Computed values

* low-density a-InGaZnO4 (ρ = 5.53 g/cm³), O atom (bonded to 2 In and 2 Zn at 2.04 to 2.19 Å), defect-free, quenched sample 3: r2SCAN (remark: such values missed their lab check; a learned potential made the glass) nuclear quadrupole coupling constant C_Q of ¹⁷O 3.03 MHz, asymmetry parameter of the nuclear quadrupole interaction 0.67